* AlHg2CuS4 (I-42m, tetragonal): MACE-MPA-0 (machine-learned potential) G_H 22.10 GPa, isotropic Young's modulus in the Voigt–Reuss–Hill (VRH) scheme 58.91 GPa, elastic stiffness constant C11 73.00 GPa, elastic stiffness constant C12 48.05 GPa, elastic stiffness constant C13 51.47 GPa, elastic stiffness constant C33 83.78 GPa